Formula, Space group, System, Method, Remark, Surface formation energy [J/m^2]
LaPt3B, No. 99, (001)-oriented surface, r²SCAN+rVV10, -, 1.72
DyMnSi, No. 62, (102)-oriented surface, r2SCAN, -, 1.45
matlockite-type calcium hydride chloride, -, (001)-oriented surface, r²SCAN+rVV10, -, 0.25
CuAuO3, No. 9, (130)-oriented surface, r²SCAN+rVV10, may be polar, 1.22
CaLa2PtGe2, No. 11, (101)-oriented surface, r2SCAN, -, 0.63
RhAsO4, I41md, (211) surface, r²SCAN+rVV10, may be polar, 1.50
LaNiAsO, No. 129, "(102)-oriented surface, NM calculation", PBE, perhaps lowered by a distortion, 1.77
TaReO6, No. 5, (011)-oriented surface, r²SCAN+rVV10, -, 1.02